First-principles data

Crystal	System	Theory	Remark	ε(+3/+2) relative to the valence band maximum of bixbyite In₂O₃ [eV]
vacant O site with 2 hydrogen atoms introduced, located close to where amorphous Al₂O₃ meets the (001) face of bixbyite In₂O₃	in bixbyite In₂O₃, 7.3 Å from interface 1	TASK	one site in one model; a metastable level in HSE06; the passivant doesn't stay bonded at the defect; the same calculation in HSE06 missed its lab check	0.85